Computed values

Pb3Zr2SnO9 in P3m1, trigonal by AM05 (remark: doubtful: it includes the strain energy of another functional's geometry) => enthalpy of formation -2.1 eV atom⁻¹
NaGeP in P3m1 by r2SCAN => enthalpy of formation -0.4 eV atom⁻¹
InAl2GaAs2Sb2 in Pm, monoclinic by PBEsol (remark: without LO-TO splitting) => highest-frequency Γ mode without LO–TO splitting 350 cm-1
BeCdGeS3O in P1 by DD-RSH-CAM => calculated bandgap energy 3.6 eV